DFT results

When ZrPo<sub>3</sub>Cl<sub>6</sub> (P2) is calculated with HSE06+D3, the magnetization M is 0.00 μB per atom.
When Rb<sub>2</sub>Cd<sub>2</sub>TeO<sub>6</sub> (C2/m) is calculated with r²SCAN, the magnetization M is 0.00 μB per atom.